| Crystal | Space group | Method | Result |
|---|---|---|---|
| C3H10Cd2N2Se2 | Cmc21 | r²SCAN+rVV10 | mean net atomic charge of N from Bader analysis -1.15 e; mean net atomic charge of H from Bader analysis 0.17 e; mean net atomic charge of Cd from Bader analysis 0.84 e; mean net atomic charge of C from Bader analysis 0.24 e; mean net atomic charge of Se from Bader analysis -0.89 e |
| YRu2AlC | Cmcm | DFT-r2SCAN | mean net atomic charge of Y from Bader analysis 1.84 e; mean net atomic charge of Ru from Bader analysis -1.19 e; mean net atomic charge of Al from Bader analysis 1.69 e; mean net atomic charge of C from Bader analysis -1.16 e |
| Er2Cr2C3 | C2/m | DFT-r2SCAN | mean net atomic charge of Er from Bader analysis 1.65 e; mean net atomic charge of Cr from Bader analysis 0.98 e; mean net atomic charge of C from Bader analysis -1.75 e |
| Ag7SeS2F2 | Imm2 | DFT-r2SCAN | mean net atomic charge of Ag from Bader analysis 0.46 e; mean net atomic charge of Se from Bader analysis -0.47 e; mean net atomic charge of S from Bader analysis -0.63 e; mean net atomic charge of F from Bader analysis -0.76 e |
| Cs2NaFeF6 | Fm-3m | r²SCAN+U | mean net atomic charge of Cs from Bader analysis 0.92 e; mean net atomic charge of Na from Bader analysis 0.92 e; mean net atomic charge of Fe from Bader analysis 2.12 e; mean net atomic charge of F from Bader analysis -0.81 e |
| Cs2KAuO2 | P42/mnm | r²SCAN+rVV10 | mean net atomic charge of Cs from Bader analysis 0.76 e; mean net atomic charge of K from Bader analysis 0.83 e; mean net atomic charge of Au from Bader analysis 0.09 e; mean net atomic charge of O from Bader analysis -1.23 e |
| Y6RuTe5 | C2/m | r²SCAN+rVV10 | mean net atomic charge of Y from Bader analysis 1.66 e; mean net atomic charge of Ru from Bader analysis -2.85 e; mean net atomic charge of Te from Bader analysis -1.42 e |
| Nb4VS8 | P63/mmc | DFT-r2SCAN | mean net atomic charge of Nb from Bader analysis 1.58 e; mean net atomic charge of V from Bader analysis 1.46 e; mean net atomic charge of S from Bader analysis -0.97 e |
| Pb3TeO6 | R-3 | DFT-r2SCAN | mean net atomic charge of Pb from Bader analysis 1.41 e; mean net atomic charge of Te from Bader analysis 3.36 e; mean net atomic charge of O from Bader analysis -1.26 e |
| Ti4Ru5In | P4/mmm | DFT-r2SCAN | mean net atomic charge of Ti from Bader analysis 1.46 e; mean net atomic charge of Ru from Bader analysis -1.25 e; mean net atomic charge of In from Bader analysis 0.44 e |
| Ag4MnSe4 | I-42m | DFT-r2SCAN | mean net atomic charge of Ag from Bader analysis 0.32 e; mean net atomic charge of Mn from Bader analysis 1.05 e; mean net atomic charge of Se from Bader analysis -0.58 e |
| C24H21F2NO3 | P1 | r²SCAN+rVV10 | mean net atomic charge of C from Bader analysis 0.17 e; mean net atomic charge of H from Bader analysis 0.11 e; mean net atomic charge of O from Bader analysis -1.20 e; mean net atomic charge of N from Bader analysis -1.34 e; mean net atomic charge of F from Bader analysis -0.70 e |
| BaMoOF4 | Pbcm | r²SCAN+U | mean net atomic charge of Ba from Bader analysis 1.76 e; mean net atomic charge of Mo from Bader analysis 2.48 e; mean net atomic charge of O from Bader analysis -1.15 e; mean net atomic charge of F from Bader analysis -0.77 e |
| La4AgSnO | Cmcm | DFT-r2SCAN | mean net atomic charge of La from Bader analysis 1.33 e; mean net atomic charge of Ag from Bader analysis -1.85 e; mean net atomic charge of Sn from Bader analysis -2.01 e; mean net atomic charge of O from Bader analysis -1.45 e |
| IrSn | P6/mmm | DFT-r2SCAN | mean net atomic charge of Ir from Bader analysis -0.85 e; mean net atomic charge of Sn from Bader analysis 0.85 e |
| Sc6WO12 | R-3 | DFT-r2SCAN | mean net atomic charge of Sc from Bader analysis 2.12 e; mean net atomic charge of W from Bader analysis 3.19 e; mean net atomic charge of O from Bader analysis -1.32 e |
| Rb3HgF6 | P21/c | DFT-r2SCAN | mean net atomic charge of Rb from Bader analysis 0.91 e; mean net atomic charge of Hg from Bader analysis 1.59 e; mean net atomic charge of F from Bader analysis -0.72 e |
| Fe3CoAs4 | Pm | DFT-r2SCAN | mean net atomic charge of Fe from Bader analysis 0.48 e; mean net atomic charge of Co from Bader analysis 0.19 e; mean net atomic charge of As from Bader analysis -0.41 e |
| Ti2PdZn5 | I4/mmm | DFT-r2SCAN | mean net atomic charge of Ti from Bader analysis 0.97 e; mean net atomic charge of Pd from Bader analysis -0.67 e; mean net atomic charge of Zn from Bader analysis -0.25 e |
| Ba2Au3ZnIn4 | P-4m2 | DFT-r2SCAN | mean net atomic charge of Ba from Bader analysis 1.31 e; mean net atomic charge of Au from Bader analysis -1.11 e; mean net atomic charge of Zn from Bader analysis -0.19 e; mean net atomic charge of In from Bader analysis 0.23 e |
| Y2Rh3Pt | R-3m | DFT-r2SCAN | mean net atomic charge of Y from Bader analysis 1.68 e; mean net atomic charge of Rh from Bader analysis -0.75 e; mean net atomic charge of Pt from Bader analysis -1.12 e |
| Ba3Si2As4 | C2/c | r²SCAN+rVV10 | mean net atomic charge of Ba from Bader analysis 1.33 e; mean net atomic charge of Si from Bader analysis 0.76 e; mean net atomic charge of As from Bader analysis -1.38 e |
| Mg3Rh2Pd | P4/mmm | DFT-r2SCAN | mean net atomic charge of Mg from Bader analysis 1.58 e; mean net atomic charge of Rh from Bader analysis -1.67 e; mean net atomic charge of Pd from Bader analysis -1.41 e |
| GdScH2Br4 | P-6m2 | r²SCAN+rVV10 | mean net atomic charge of Gd from Bader analysis 1.87 e; mean net atomic charge of Sc from Bader analysis 1.87 e; mean net atomic charge of H from Bader analysis -0.59 e; mean net atomic charge of Br from Bader analysis -0.64 e |